Calculated properties

Within LDA, CaNTe3 [R-3] (remark: doubtful: it includes the strain energy of another functional's geometry) is found to have an E_f of -0.22 eV atom⁻¹.
Within GGA-PBE, Al2In5P4As3 [R3m, no. 160] is found to have an E_f of -0.29 eV atom⁻¹.
NiAs-type CoSb was studied in PET-OMat-S (machine-learned potential), where its E_f equals -0.14 eV atom⁻¹. Measurements on CoSb (P63/mmc) find a formation enthalpy of -41.8 kJ/mol (hexagonal, 298 K).
GaSr3PO7 [P63mc, no. 186] was studied in MACE-MPA-0 (machine-learned potential), where its E_f equals -2.71 eV atom⁻¹.
Within PET-OMat-S (machine-learned potential), Y2Ni2SiTe [R3m] is found to have an E_f of -0.80 eV atom⁻¹.
VHfN2 [P-6m2, no. 187] was studied in GGA-PBE (remark: doubtful: it includes the strain energy of another functional's geometry), where its E_f equals -1.21 eV atom⁻¹.
CoMnB [Fmmm, no. 69] was studied in PET-OMat-S (machine-learned potential), where its E_f equals -0.33 eV atom⁻¹.
Within r2SCAN+rVV10, PtZrS2Se2 [C2/m, no. 12] (remark: doubtful: it includes the strain energy of another functional's geometry) is found to have an E_f of -1.01 eV atom⁻¹.
Within GGA-PBE, ordered Cd0.5Zn0.5Te [P3m1, no. 156] is found to have an E_f of -0.44 eV atom⁻¹.
Within GGA-PBE, tetragonal Mo5Si3 is found to have an E_f of -0.27 eV atom⁻¹. Experiment gives Mo5Si3 (I4/mcm) a formation enthalpy of -74 kcal/mol (298 K).
Within r2SCAN+rVV10, Zn2HfSnO6 [R3] (remark: doubtful: it includes the strain energy of another functional's geometry) is found to have an E_f of -2.42 eV atom⁻¹.
ZnBa3P2Te [P4/mmm, no. 123] was studied in GGA-PBEsol (remark: doubtful: it includes the strain energy of another functional's geometry), where its E_f equals -1.03 eV atom⁻¹.
BaKH3 [Pm-3m, no. 221] was studied in SevenNet-0 (machine-learned potential), where its E_f equals -0.16 eV atom⁻¹.
Zr4GeSb7 [Pm, no. 6] was studied in LDA (remark: doubtful: it includes the strain energy of another functional's geometry), where its E_f equals -0.64 eV atom⁻¹.
CuNaCs2O2 [C2/m, no. 12] was studied in MACE-MPA-0 (machine-learned potential), where its E_f equals -1.10 eV atom⁻¹.
NiMgPBr [Pmm2, no. 25] was studied in GGA-PBEsol, where its E_f equals -0.37 eV atom⁻¹.
Within PET-OMat-S (machine-learned potential), PtFe3B2 [Fmm2, no. 42] is found to have an E_f of -0.18 eV atom⁻¹.
BiNaS2 [R-3m, no. 166] was studied in PBE+D3(BJ), where its E_f equals -0.90 eV atom⁻¹.
Within PET-MAD-S 1.6 (machine-learned potential), CaPbAl4S8 [P422] is found to have an E_f of -1.39 eV atom⁻¹.
Sn2Au2NiIn [Immm, no. 71] was studied in LDA (remark: doubtful: it includes the strain energy of another functional's geometry), where its E_f equals -0.12 eV atom⁻¹.
Within r²SCAN, MoTiCN [R3m, no. 160] (remark: doubtful: it includes the strain energy of another functional's geometry) is found to have an E_f of -0.88 eV atom⁻¹.
Al3Zr2C4 [P63/mmc, no. 194] was studied in LAK (remark: doubtful: it includes the strain energy of another functional's geometry), where its E_f equals -0.59 eV atom⁻¹.
Within PBE+D3(BJ), Al2SeS [P63mc] is found to have an E_f of -0.78 eV atom⁻¹.
ordered Hg0.5Zn0.5SnSe2 [P4/nmm, no. 129] was studied in r²SCAN (remark: doubtful: it includes the strain energy of another functional's geometry), where its E_f equals -0.16 eV atom⁻¹.
TlAuO2 [P4mm, no. 99] was studied in r²SCAN (remark: doubtful: it includes the strain energy of another functional's geometry), where its E_f equals -0.20 eV atom⁻¹.
WCaBa2Se6 [I4/m, no. 87] was studied in r²SCAN (remark: doubtful: it includes the strain energy of another functional's geometry), where its E_f equals -1.41 eV atom⁻¹.
ordered In0.5Ga0.5Sb0.5As0.5 [Pmm2, no. 25] was studied in GGA-PBE, where its E_f equals -0.18 eV atom⁻¹.
TaWCN [Pmm2] was studied in GGA-PBE, where its E_f equals -0.57 eV atom⁻¹.
Al2CuAg [P-6m2, no. 187] was studied in LDA, where its E_f equals -0.11 eV atom⁻¹.
Within PBEsol+D3, ordered In0.5Ga0.5N [P3m1, no. 156] is found to have an E_f of -0.44 eV atom⁻¹.
Within GGA-PBE, silver subfluoride (Ag2F) is found to have an E_f of -0.70 eV atom⁻¹. Experimentally, it has a formation enthalpy of -212 kJ/mol, or -0.732 eV/atom.
Within GGA-PBE, SnZrMg14 [Amm2, no. 38] is found to have an E_f of -0.03 eV atom⁻¹.